Computed values

Crystal	Space group	System	Functional	Remark	Result
gallium(III) nitride	-	Ce substitutional on Ga, with the pure elements as reservoirs	HSE06	a hybrid suits this metal reservoir poorly; not checked against measurements	defect formation energy with E_F halfway between the VBM and CBM -0.79 eV; most stable charge state with the Fermi level at midgap 1 e; formation energy (charge +1, Fermi level at VBM) -2.40 eV; formation energy (charge 0, Fermi level at VBM) -0.39 eV
magnesium aluminum oxide spinel	-	Ga substitutional on Al, with the pure elements as reservoirs	rev-vdW-DF2 with HSE06 band edges	not checked against measurements	defect formation energy with E_F halfway between the VBM and CBM 3.20 eV; most stable charge state with the Fermi level at midgap 0.00 e
zirconium oxide	Pca2₁	P substitutional on O, on the 4a site with 3 Zr + 1 O neighbours at a mean 2.23 Å, with the pure elements as reservoirs	HSE06	not checked against measurements	defect formation energy with E_F halfway between the VBM and CBM 7.06 eV; most stable charge state with the Fermi level at midgap 3 e; formation energy (charge +3, Fermi level at VBM) -1.23 eV; formation energy (charge +1, Fermi level at VBM) 4.67 eV; formation energy (charge -1, Fermi level at VBM) 11.29 eV
rutile germanium oxide	P4₂/mnm	As substitutional on Ge, with the pure elements as reservoirs	rev-vdW-DF2 with HSE06 band edges	not checked against measurements	defect formation energy with E_F halfway between the VBM and CBM 1.35 eV; most stable charge state with the Fermi level at midgap 1 e
ordered Hf₀.₅Zr₀.₅O₂	P-1	In substitutional on Hf, an ordered alloy, with the pure elements as reservoirs	r2SCAN with HSE06 band edges	not checked against measurements	defect formation energy with E_F halfway between the VBM and CBM 6.43 eV; most stable charge state with the Fermi level at midgap -1 e
alpha-Ga2O3	R-3c	interstitial Li, with the pure elements as reservoirs	r2SCAN with HSE06 band edges	a lower state may be missing; not checked against measurements	defect formation energy with E_F halfway between the VBM and CBM -1.87 eV; most stable charge state with the Fermi level at midgap 1 e
rhombohedral barium titanium oxide	R3m	C substitutional on O, with the pure elements as reservoirs	r2SCAN with HSE06 band edges	an unsure finite-size correction; not checked against measurements	defect formation energy with E_F halfway between the VBM and CBM 4.81 eV; most stable charge state with the Fermi level at midgap 6 e
zinc-blende AlAs	F-43m	interstitial Zn, with the pure elements as reservoirs	r2SCAN with HSE06 band edges	a lower state may be missing; not checked against measurements	defect formation energy with E_F halfway between the VBM and CBM 2.14 eV; most stable charge state with the Fermi level at midgap 2 e
wurtzite ZnO	P63mc	Pb on Zn's site, with the pure elements as reservoirs	HSE06	not checked against measurements	defect formation energy with E_F halfway between the VBM and CBM 2.25 eV; most stable charge state with the Fermi level at midgap 1 e; formation energy (charge +2, Fermi level at VBM) -0.10 eV; formation energy (charge +1, Fermi level at VBM) 0.98 eV; formation energy (charge 0, Fermi level at VBM) 2.49 eV
indium(III) arsenide	-	Ca substitutional on In, with the pure elements as reservoirs	r2SCAN+rVV10 with HSE06 band edges	not checked against measurements	defect formation energy with E_F halfway between the VBM and CBM -0.14 eV; most stable charge state with the Fermi level at midgap -1 e
ordered In₀.₁₂₅Al₀.₈₇₅N	Cm	Si at an interstitial site, an ordered alloy, with the pure elements as reservoirs	rev-vdW-DF2 with HSE06 band edges	a lower state may be missing; the guest may have taken a host atom's site; not converged with the cell's size; an unsure finite-size correction; not checked against measurements	defect formation energy with E_F halfway between the VBM and CBM 5.19 eV; most stable charge state with the Fermi level at midgap 4 e
3R-molybdenum(IV) sulfide	R3m	N at an interstitial site, with the pure elements as reservoirs	rev-vdW-DF2 with HSE06 band edges	a lower state may be missing; not checked against measurements	defect formation energy with E_F halfway between the VBM and CBM 2.37 eV; most stable charge state with the Fermi level at midgap -1 e
2H-WS2	P63/mmc	interstitial Cl, with the pure elements as reservoirs	r2SCAN+rVV10 with HSE06 band edges	a lower state may be missing; not converged with the cell's size; not checked against measurements	defect formation energy with E_F halfway between the VBM and CBM 2.53 eV; most stable charge state with the Fermi level at midgap -1 e
Si2ON2	Cmc21	Ta on Si's site, with the pure elements as reservoirs	rev-vdW-DF2 with HSE06 band edges	not converged with the cell's size; not checked against measurements	defect formation energy with E_F halfway between the VBM and CBM 2.52 eV; most stable charge state with the Fermi level at midgap 1 e
indium(III) phosphide	-	H at an interstitial site, with the pure elements as reservoirs	r2SCAN+rVV10 with HSE06 band edges	not checked against measurements	defect formation energy with E_F halfway between the VBM and CBM 0.90 eV; most stable charge state with the Fermi level at midgap 1 e
trigonal yttrium oxyfluoride	-	Ru substitutional on Y, with the pure elements as reservoirs	HSE06	a hybrid suits this metal reservoir poorly; not checked against measurements	defect formation energy with E_F halfway between the VBM and CBM 9.42 eV; most stable charge state with the Fermi level at midgap 0.00 e; formation energy (charge +3, Fermi level at VBM) 3.56 eV; formation energy (charge +2, Fermi level at VBM) 4.55 eV; formation energy (charge +1, Fermi level at VBM) 6.50 eV; formation energy (charge 0, Fermi level at VBM) 9.42 eV
γ-indium monoselenide	R3m	P at an interstitial site, with the pure elements as reservoirs	HSE06	a lower state may be missing; not checked against measurements	defect formation energy with E_F halfway between the VBM and CBM 2.17 eV; most stable charge state with the Fermi level at midgap 0.00 e; formation energy (charge +1, Fermi level at VBM) 1.74 eV; formation energy (charge 0, Fermi level at VBM) 2.17 eV; formation energy (charge -1, Fermi level at VBM) 2.87 eV
ordered Sc₀.₁₂₅Al₀.₈₇₅N	Cm	Cr substitutional on Sc, an ordered alloy, with the pure elements as reservoirs	HSE06	a hybrid suits this metal reservoir poorly; not checked against measurements	defect formation energy with E_F halfway between the VBM and CBM 2.84 eV; most stable charge state with the Fermi level at midgap 1 e; formation energy (charge +2, Fermi level at VBM) -0.30 eV; formation energy (charge +1, Fermi level at VBM) 0.15 eV; formation energy (charge 0, Fermi level at VBM) 2.95 eV; formation energy (charge -1, Fermi level at VBM) 6.78 eV
diamond (carbon)	-	Fe at an interstitial site, with the pure elements as reservoirs	HSE06	a lower state may be missing; a hybrid suits this metal reservoir poorly; not checked against measurements	defect formation energy with E_F halfway between the VBM and CBM 15.24 eV; most stable charge state with the Fermi level at midgap 0.00 e; formation energy (charge +2, Fermi level at VBM) 13.72 eV; formation energy (charge +1, Fermi level at VBM) 13.74 eV; formation energy (charge 0, Fermi level at VBM) 15.24 eV; formation energy (charge -1, Fermi level at VBM) 18.79 eV
zinc blende cadmium(II) sulfide	-	Cl at an interstitial site, with the pure elements as reservoirs	rev-vdW-DF2 with HSE06 band edges	a lower state may be missing; not checked against measurements	defect formation energy with E_F halfway between the VBM and CBM 0.78 eV; most stable charge state with the Fermi level at midgap 1 e
indium(III) antimonide	-	P at an interstitial site, with the pure elements as reservoirs	r2SCAN+rVV10 with HSE06 band edges	an unsure finite-size correction; a lower state may be missing; not checked against measurements	defect formation energy with E_F halfway between the VBM and CBM 2.03 eV; most stable charge state with the Fermi level at midgap 1 e
zinc blende Ge₀.₅Si₀.₅	-	H substitutional on Ge, with the pure elements as reservoirs	HSE06	not checked against measurements	defect formation energy with E_F halfway between the VBM and CBM 3.38 eV; most stable charge state with the Fermi level at midgap -1 e; formation energy (charge +1, Fermi level at VBM) 3.44 eV; formation energy (charge 0, Fermi level at VBM) 3.53 eV; formation energy (charge -1, Fermi level at VBM) 3.92 eV; formation energy (charge -2, Fermi level at VBM) 4.76 eV
alpha-SnO	P4/nmm	interstitial Cu, with the pure elements as reservoirs	HSE06	an unsure finite-size correction; a lower state may be missing; not checked against measurements	defect formation energy with E_F halfway between the VBM and CBM 1.71 eV; most stable charge state with the Fermi level at midgap 1 e; formation energy (charge +1, Fermi level at VBM) 1.54 eV
ZnInGaO4	R3m	interstitial Au, with the pure elements as reservoirs	r2SCAN with HSE06 band edges	a lower state may be missing; not checked against measurements	defect formation energy with E_F halfway between the VBM and CBM 3.03 eV; most stable charge state with the Fermi level at midgap 1 e
2H-tungsten diselenide	P6₃/mmc	Pt substitutional on W, with the pure elements as reservoirs	r2SCAN+rVV10 with HSE06 band edges	not checked against measurements	defect formation energy with E_F halfway between the VBM and CBM 3.60 eV; most stable charge state with the Fermi level at midgap 0.00 e
bixbyite indium sesquioxide	-	Se substitutional on O, with the pure elements as reservoirs	rev-vdW-DF2 with HSE06 band edges	not checked against measurements	defect formation energy with E_F halfway between the VBM and CBM 3.68 eV; most stable charge state with the Fermi level at midgap 2 e
zinc-blende GaAs	F-43m	N on As's site, with the pure elements as reservoirs	r2SCAN with HSE06 band edges	not checked against measurements	defect formation energy with E_F halfway between the VBM and CBM 1.41 eV; most stable charge state with the Fermi level at midgap 0.00 e
zinc orthostannate	P4₁22	Mg at an interstitial site, with the pure elements as reservoirs	HSE06	a lower state may be missing; the guest may have taken a host atom's site; not checked against measurements	defect formation energy with E_F halfway between the VBM and CBM -3.00 eV; most stable charge state with the Fermi level at midgap 2 e; formation energy (charge +2, Fermi level at VBM) -6.33 eV
trigonal LN	-	Na substitutional on Nb, with the pure elements as reservoirs	r2SCAN with HSE06 band edges	not checked against measurements	defect formation energy with E_F halfway between the VBM and CBM 8.64 eV; most stable charge state with the Fermi level at midgap -4 e
hafnium dioxide	Pca2₁	C substitutional on Hf, with the pure elements as reservoirs	HSE06	a hybrid suits this metal reservoir poorly; not checked against measurements	defect formation energy with E_F halfway between the VBM and CBM 9.11 eV; most stable charge state with the Fermi level at midgap 0.00 e; formation energy (charge +4, Fermi level at VBM) 5.96 eV; formation energy (charge +3, Fermi level at VBM) 6.62 eV; formation energy (charge +2, Fermi level at VBM) 7.28 eV; formation energy (charge 0, Fermi level at VBM) 9.11 eV
Al₇BN₈	Cm	P at an interstitial site, an ordered alloy, with the pure elements as reservoirs	r2SCAN with HSE06 band edges	a lower state may be missing; an unsure finite-size correction; not checked against measurements	defect formation energy with E_F halfway between the VBM and CBM 4.02 eV; most stable charge state with the Fermi level at midgap 3 e
zinc telluride	-	Ru substitutional on Zn, with the pure elements as reservoirs	HSE06	a hybrid suits this metal reservoir poorly; not checked against measurements	defect formation energy with E_F halfway between the VBM and CBM 2.42 eV; most stable charge state with the Fermi level at midgap -1 e; formation energy (charge +1, Fermi level at VBM) 2.06 eV; formation energy (charge 0, Fermi level at VBM) 2.56 eV; formation energy (charge -1, Fermi level at VBM) 3.58 eV